Calculated properties

According to r²SCAN+rVV10, the etch step (*Ge)(*GeBr)(*Si)SiBr → (*Ge)(*Si)SiBr2 + *Ge (Br moving from its neighbour; once the site has reacted with 1 Br2) on clean Si₀.₅Ge₀.₅(100)-p(2×2) with buckled dimers (periodic slab with a lateral area of 1.22 nm²) (remark: its k-points omit Γ, so the gap may be too wide; one random arrangement of the alloy) has a highest occupied level of the slab (before the step, relative to vacuum) of -5.63 eV and a lowest unoccupied level of the slab (before the step, relative to vacuum) of -4.96 eV.